c-Si, Ga_Si–Va_Si complex, charge 0, spin 1/2, about Cs symmetry, nucleus: Si with 4 Si at 2.36 Å, 5.92 Å from the atom with the most spin; DD-PBE0 on HSE06 geometries (remark: the isotropic part lacks core polarization); isotropic part of the ²⁹Si hyperfine tensor -11.0 MHz; b(²⁹Si) (A∥ = a + 2b) -1.55 MHz
low quartz (SiO₂), C_Si–Ge_Si complex, charge +1, spin 1/2, about C1 symmetry, nucleus: Si with 4 O at 1.61 Å, 4.12 Å from the atom with the most spin; hybrid DFT (HSE06) (remark: the isotropic part lacks core polarization); isotropic part of the ²⁹Si hyperfine tensor -0.71 MHz; b(²⁹Si) (A∥ = a + 2b) -0.33 MHz
4H-SiC (P6₃mc), B_C–B_C complex, 4H polytype, charge -1, spin 1/2, on the quasi-cubic site of C and the quasi-cubic site of C, about Cs symmetry, nucleus: Si with 2 C at 1.87 to 1.88 Å and 2 B at 1.96 Å, 1.96 Å from the atom with the most spin; DD-PBE0 on HSE06 geometries (remark: the isotropic part lacks core polarization); isotropic part of the ²⁹Si hyperfine tensor 23.3 MHz; b(²⁹Si) (A∥ = a + 2b) -23.8 MHz
β-Si3N4 (P63/m), N on Si's site, charge 0, spin 1/2, about C1 symmetry, nucleus: Si with 4 N at 1.71 to 1.77 Å, 2.63 Å from the atom with the most spin; DD-PBE0 on HSE06 geometries (remark: the isotropic part lacks core polarization); isotropic part of the ²⁹Si hyperfine tensor -30.6 MHz; b(²⁹Si) (A∥ = a + 2b) -2.48 MHz